DFT results

With PBEsol, we obtain for Mn substituting for Al at the coincidence interface of RuAl(110) with Si-terminated 3C-SiC(111) (one solute atom per 1.64 nm², matched at 13:20 surface cells, rotated by 16.1°, SiC strained by 0.8% and -1.3%) (remark: the same calculation in r2SCAN missed its lab check; an idealized interface, with no sites tried inside the SiC) a ΔW_sep per solute atom (Rice-Wang), solute on the RuAl fracture surface, negative for embrittlement of -0.06 eV. Calculations on a Ga atom (neighbours O at 1.82, 1.85 and 1.86 Å; H at 1.65 Å; nearest metal Ga at 3.01 Å; 1.65 Å from the defect) at an O vacancy holding one H (charge +1; as H on metal; the missing O was bonded to 1 Ga and 2 Zn; nearest metals Ga at 1.9 Å, Zn at 1.9 Å, Zn at 2.5 Å, Ga at 3.3 Å and Zn at 3.4 Å) in amorphous oxide with a metal composition of In:Ga:Zn = 1:1:2 with LAK on r²SCAN geometries (remark: such values missed their lab check; a learned potential made the glass) yield a ⁷¹Ga quadrupole coupling C_Q (eQV_zz/h) of -9.0 MHz and a quadrupole asymmetry parameter η of 0.23. Calculations on oxygen vacancy near the HfO₂/GaN(0001) interface (Ga-face (0001) GaN/a-HfO₂ interface 1, site 3.3 Å into the HfO₂, bonded to 4 Hf) with TASK (remark: one site in one model; one charge is only metastable; the glass itself may hold the carrier; the defect moves or rebonds away from this site; not converged with the cell's size; a lower structure may be missing; the same calculation in HSE06 missed its lab check) yield a (+2/-2) charge transition level above the VBM of GaN of 3.82 eV. Calculations on the band of the Ru-O stretch of O bonded to Ru (one mode per cell) at the reacting site after the step RuO4 → RuO3* + O* on uncovered (111) face of copper (simulation cell of 0.9 nm²) with rev-vdW-DF2 (remark: such values missed their lab check in r2SCAN+rVV10; the product may have lower forms) yield a wave number (harmonic) of 921 cm⁻¹. Calculations on an O atom (in C2CoNO3; bonded to C; one of 2 alike) of the adsorbed product of the step Co(CO)3(NO) → Co(CO)2(NO)* + CO on β-Si3N4(0001) with 6.0 NH2 and 6.0 NH per nm² (coverage 0.67 per nm²) with r²SCAN ΔSCF on r²SCAN+rVV10 geometries (remark: not checked against measurements; the product may have lower forms; less sure, as electrons probably drifted into a level that the hole pulls down) yield an O 1s core-electron binding energy shift (ΔCEBE) relative to O bound to C in an isolated Co(CO)₃(NO) molecule of -2.79 eV and a final-state contribution to the O 1s core-level shift relative to O bonded to C in gas-phase Co(CO)₃(NO) of -1.04 eV. With B3LYP-D4/C-PCM, we obtain for transition state 1 of HF₂⁻ cleaving the Si-C bond between Si(OH)₃ and CH₃ in an organosilicate low-k dielectric cluster model, in water (2 further explicit waters, etchant at 1 mol/L, associative path; at this point: Si-F forms) a Si–C(leaving group) distance of 1.857 Å, an imaginary frequency (absolute value) of 150 cm⁻¹, a Si···F distance for the bond being formed of 2.232 Å and an angle between the forming bond and the leaving-group bond of 84 degrees. Calculations on a regular Si-Si bond site near the interface in model 3 of the SiO₂/Si(001) stack (1.6 Å into the Si from interface 1, total charge 0, reaction: Si-Si + NH3 → Si-NH2 + H-Si) with HSE06 (remark: one path at one site in one model; not checked against measurements) yield an EIS relative to neutral site + NH₃(g) of 0.20 eV, an ETS − E(site⁰) − E(NH₃, gas) of 3.00 eV and a relative energy of the final state (zero: separated neutral site and NH₃ gas molecule) of 1.32 eV. Calculations on S-doped 2H-WSe₂ (P63/mmc, 6.25% of Se sites substituted, 2.0×10²¹ cm⁻³) (layered crystal in bulk form, neutral dopant superlattice, r2SCAN+rVV10 cell parameters of the undoped host, SOC excluded) with r²SCAN on r²SCAN+rVV10 geometries (remark: not checked against measurements) yield a theoretical energy gap of the pure host crystal of 1.136 eV and a theoretical HOMO–LUMO gap of the doped supercell over the sampled k-points of 1.134 eV. With HSE06, we obtain for a Cl substitutional on O adjacent to a La substitutional on Al in α-Al₂O₃ (charge 0, spin 1/2, about C1 symmetry, nucleus: Al with 5 O at 1.79 to 1.95 Å and 1 Cl at 2.25 Å, 3.4 Å from the atom with the most spin) (remark: this charge is never the stable one; the isotropic part lacks core polarization) an isotropic component of the aluminum-27 hyperfine interaction of 60.5 MHz and a b(²⁷Al) = (A∥ − A_iso)/2 of 1.32 MHz. Calculations on YPtGe₂ (Immm) (r2SCAN-optimized geometry with lattice parameters a < b < c) with r²SCAN + SOC yield a ballistic conductance per unit area across the (001) plane of 0.248 ×10¹⁵ S/m², a ballistic conductance per unit area across the (100) plane of 0.328 ×10¹⁵ S/m², a ballistic conductance per unit area across the (010) plane of 0.176 ×10¹⁵ S/m², a ballistic conductance per unit area across the (110) plane of 0.307 ×10¹⁵ S/m², a ballistic conductance per unit area across the (101) plane of 0.328 ×10¹⁵ S/m² and a ballistic conductance per unit area across the (011) plane of 0.210 ×10¹⁵ S/m². Calculations on a surface In atom (bonded to 3 As, and to O of the adsorbate; 0.5 Å below the adsorbate-free surface's top heavy atom) beside intact adsorbed O2 on bare In0.5Ga0.5As(110) (coverage 0.69 per nm²) with r²SCAN on r²SCAN+rVV10 geometries (remark: the alloy is an ordered stand-in; a bond of the surface opens) yield an atoms-in-molecules (AIM) charge on In in the ground state of 0.88 e and a q_Bader(In) with the core hole (hole charge included) of 0.98 e. With HSE06 on r²SCAN+rVV10 geometries, we obtain for 2L MgBr₂ (parallel, AbC AbC) (anion positions in capital letters, lowest atomic plane first) (remark: not checked against measurements) a theoretical bandgap energy of 5.9 eV. Calculations on the attack of OH⁻(aq) that breaks the Ti–O bond of Ti(OSiH₃)₂(OH)-OSiH₃ (a cluster representing titanium silicate) (3 additional explicit water molecules, 1 M etchant, hydrolysis) with ωB97M-V/C-PCM//B3LYP-D4 (remark: this method missed its lab check; the metal has fewer neighbors than in many solids, so may react far more easily than its film; the metal may hold too few waters; ωB97M-V's barriers on metals are below measured ones; forms with a further bridge, which can be much lower, were left out) yield a Gibbs energy of activation at 25 °C taken as the largest increase from the reactants or any preceding minimum of 21.6 kJ mol⁻¹ and a base-10 logarithm of the per-bond Eyring rate in s⁻¹ at 25 °C and an etchant concentration of 1 mol L⁻¹ of 9.0. With PBEsol, we obtain for zinc blende AlN with Zn on 12.5% of the cation sites and Sn on 12.5% of the cation sites (stress-free, one quasi-random Al36Zn6Sn6N48 cell) (remark: not checked against measurements) an energy difference from the wurtzite phase, E − E_wurtzite of -2.1 meV per formula unit. Calculations on nitrogen vacancy near the Al₂O₃/Al₀.₂₅Ga₀.₇₅N(0001) interface (6.1 Å into the Al0.25Ga0.75N from interface 2, the N face, (000-1), of Al0.25Ga0.75N against Al2O3, total charge +1, reaction: the N vacancy + H2 → 2 H on its cations) with r²SCAN (remark: one path at one site in one model; the H2 is bound to the site; the start was held apart, and is no minimum; a doubtful saddle; no saddle lies above both ends; only H's modes are counted; not checked against measurements) yield a vibrational zero-point term in the forward activation barrier for ¹H of 0.000 eV, a ΔZPE of the forward barrier for D of 0.000 eV, a ΔE_ZPE,rev (H) of 0.057 eV, a ΔZPE‡_rev (D) of 0.040 eV, a ZPE(final state) − ZPE(initial state), H isotope of -0.057 eV and a ZPE correction to the reaction energy (D) of -0.040 eV. Calculations on an O atom (in CO2; bonded to C, and to Si of the surface) of reacted CO2 (inserted into a surface Si-Si bond) on fluorine-passivated Si(100)-2×1 surface with a single F on every dimer atom (coverage 0.85 × 10¹⁴ cm⁻²) with r²SCAN ΔSCF on r²SCAN+rVV10 geometries (remark: other products may be lower) yield an O 1s BE (vs. E_vac of the adsorbate-free surface, one-point calibration to experiment) of 538.39 eV. With r²SCAN+rVV10, we obtain for a germanium adatom on magnesium (0001) (remark: this method missed its lab check on barriers) a lowest hopping diffusion barrier of 0.085 eV and an exchange-mechanism migration barrier of the adatom at the surface of 0.430 eV. With HISS, we obtain for an O dangling bond with two Al back bonds close to the interface of amorphous Al₂O₃ on monolayer MoS₂ (2.1 Å into the amorphous Al2O3 from interface 2, total charge 0, reaction: O-H → bare O + H on a nearby anion) (remark: one path at one site in one model; not checked against measurements) an energy of the initial state relative to the neutral passivated site alone of 0.03 eV, an energy of the transition state relative to the neutral passivated site alone of 1.55 eV and an energy of the final state relative to the neutral passivated site alone of 1.06 eV. With HSE06 ΔSCF on r²SCAN+rVV10 geometries, we obtain for a surface As atom (bonded to 3 Ga, and to Si of the adsorbate; 0.4 Å below the adsorbate-free surface's top heavy atom) beside reacted SiHCl3 (split into Cl2HSi (on As) and Cl (on Ga)) on bare GaAs(110) (coverage 0.74 per nm²) (remark: its lab check passed, but had no case like this; its calibration, in a metal, may not carry over; other products may be lower) an As 3d5/2 BE (vs. E_vac of the adsorbate-free surface, one-point calibration to experiment) of 46.27 eV. Calculations on a Cl substitutional on O adjacent to F at an interstitial site in monoclinic ZrO₂ (ground-state structure at each charge state q) with HSE06 (remark: not checked against measurements) yield a relaxation volume for q = +2, EF at the VBM of 15.6 Å3, a V_rel (q = +2, EF = CBM) of 14.4 Å3, a rate of change of the formation energy with equibiaxial tensile strain in (001), charge +2, Fermi level at the top of the valence band of -20 meV/% and a formation energy change per unit tensile strain under [100] uniaxial stress, q = +2, EF at the valence band maximum of -53 meV/%. Calculations on HCl adsorbed on Ni-terminated δ-Ni₂Si(100) (axes b < a < c) precovered with 2.9 PF₃ per nm² (A = 1.05 nm²) with rev-vdW-DF2 yield an adsorbate net charge from Bader charge analysis of 0.07 e, a work function change upon adsorption, ΔΦ of -0.36 eV and a highest adsorbate normal-mode frequency (harmonic approximation) of 2729 cm⁻¹. With r²SCAN on HSE06 geometries, we obtain for a Fe substitutional on Ga adjacent to a Si substitutional on Ga in hexagonal GaN (charge +1, spin 5/2, about C1 symmetry, nucleus: Ga with 4 N at 1.93 to 2.01 Å, 3.15 Å from the atom with the most spin) an e²qQ/h for ⁶⁹Ga of 14.6 MHz and a local spin population from Voronoi analysis of 0.011 electrons. Calculations on a Ga atom (bonded to 4 O; 3.56 Å from the defect) at an O vacancy (charge +2; the missing O was bonded to 1 In and 2 Ga; nearest metals Ga at 1.7 Å, Ga at 2.3 Å, In at 2.5 Å, Ga at 3.0 Å and Ga at 3.2 Å) in amorphous indium-gallium oxide (1:5 In:Ga) with r²SCAN (remark: such values missed their lab check; a learned potential made the glass; the sign means little, as η is near 1) yield a ⁷¹Ga quadrupole coupling C_Q (eQV_zz/h) of 7.1 MHz and a quadrupole asymmetry parameter η of 0.91. Calculations on SiH₃CH₃* → SiH₂CH₃* + H* on Ni/Si-terminated NiSi(111) with 1.9 (Cp) per nm² already adsorbed (A = 1.54 nm²) with harmonic transition-state theory on optB88-vdW//rev-vdW-DF2 (remark: the same calculation in rev-vdW-DF2 missed its lab check on clean surfaces' barriers; any barrier to entering the layer is left out) yield a log10 of the probability of reaction per impinging gas molecule at 300 °C, provided the layer does not block it of -2.2. With HSE06 ΔSCF on r²SCAN+rVV10 geometries, we obtain for a surface Ga atom (bonded to 4 O, and to O of the adsorbate; 1.9 Å below the adsorbate-free surface's top heavy atom) beside the adsorbed product of the step OH* + H2O2 → OOH* + H2O on hydroxylated (010) surface of β-Ga₂O₃ with OH densities of 5.8 nm⁻² (terminal) and 5.8 nm⁻² (bridging) (coverage 0.73 × 10¹⁴ cm⁻²) (remark: its lab check passed, but had no case like this; the product may have lower forms) a Ga 2p3/2 core-level shift with respect to the substrate line of 0.06 eV. Calculations on the reactant complex of the gas-phase ligand exchange Ti(CH3)Cl3 + Al(N(CH3)2)3 → Ti(N(CH3)2)(CH3)Cl2 + Al(N(CH3)2)2Cl (singlet) with r²SCAN-D4//ωB97X-D3(BJ) (remark: not checked against measurements) yield an enthalpy relative to the separated reactants at 298 K of -80.7 kJ mol⁻¹. Calculations on the aqueous cleavage of the Si-N bond of Si(NH2)(OH)2-NH2 (a cluster model of silicon nitride) by two HF (3 further explicit waters, etchant at 1 mol/L, its parts already together, associative path) with ωB97M-V/SMD//B3LYP-D4 (remark: this method missed its lab check) yield an electronic energy of the reactant complex relative to the isolated reactants of -77.7 kJ mol⁻¹, an electronic energy of TS1 (Si–F bond formation) relative to the isolated reactants of -58.6 kJ mol⁻¹, an electronic energy of the first intermediate (adduct) relative to the separated reactants of -123.8 kJ mol⁻¹, a ΔE(TS2, 2 H transfers) relative to separated reactants of -109.8 kJ mol⁻¹, a ΔE_elec of INT2 (adduct) vs. separated reactants of -170.3 kJ mol⁻¹ and an electronic energy of transition state 3, where the silicon–fluorine bond forms, relative to infinitely separated reactants of -134.1 kJ mol⁻¹. Calculations on vacancy-compensated Gd-doped Pca2₁ HfO₂, Gd on 6.25% of cation sites and vacancies on 1.56% of O sites (biaxially strained (0%) (001) film, single Hf₃₀Gd₂O₆₃ SQS, coherent polarization reversal, O-crossing path through Pbcm (cation planes traversed)) with LDA (remark: not checked against measurements) yield a ΔEsw (switching barrier) of 160.4 meV per formula unit, an energy difference between the reversed and initial states at fixed dopant positions of 3.2 meV per formula unit and a spontaneous polarisation along c, taken as half the switched charge of 66.8 μC/cm2. With r²SCAN, we obtain for Ti₂AlN (P6₃/mmc) (MAX phase, uniaxial tension along [2-1-10], all other stress components relaxed) an E_strain at tensile strain ε = 15% of 192.6 meV atom⁻¹ and an E_strain at tensile strain ε = 17.5% of 248.6 meV atom⁻¹. Calculations on CH₃ coadsorbed with a pre-existing N(CH₃)₂ adlayer (3.7 per nm²) on Si-terminated C54-TiSi₂(111) (A = 1.36 nm²) with rev-vdW-DF2 yield an adsorbate net charge from Bader charge analysis of -0.65 e, a work function change upon adsorption, ΔΦ of 0.01 eV and a highest adsorbate normal-mode frequency (harmonic approximation) of 3059 cm⁻¹. Calculations on a Ni substitutional on N in Ti₂CN (I4₁/amd) (chemically ordered alloy) with r²SCAN (remark: not checked against measurements) yield a Ni impurity formation energy, referenced to bulk Ni and N₂ of 5.65 eV. With rev-vdW-DF2, we obtain for the reaction BH3* + Cl* → BH2* + HCl* on Rh(211) precovered with 5.6 Cl per nm² (1.07 nm² cell) (remark: not checked against measurements) a reaction energy at infinite separation of the adsorbed species of 0.14 eV.